| formula | space group | case | functional | result | experimental value |
|---|---|---|---|---|---|
| GaTi2 | - | film with its surfaces parallel to the (10-10) planes, about 8 Å thick, with Tl for the outermost Ga | DFT-PBE | work function 4.07 eV | - |
| rock-salt cadmium sulfide(001) surface | - | 10.8 Å film | DFT-HSE06 | calculated smallest direct gap 2.630 eV | bulk CdS (greenockite, P63mc): band gap = 2.4 eV |
| rhombohedral C4Nb3Zr | R-3m, No. 166 | W-for-Zr substitution (W_Zr), 1 in 4 | DFT-PBEsol | density of states within about 0.4 eV of the Fermi level 0.351 states/eV per atom | - |
| PbNbO3 | Pm-3m | Ga substituting for Pb, 1 in 8 | DFT-r2SCAN | lattice constant a 4.049 Å; mean distance from the doped site to its 12 nearest neighbours 2.901 Å; change in volume per atom -0.581 % | - |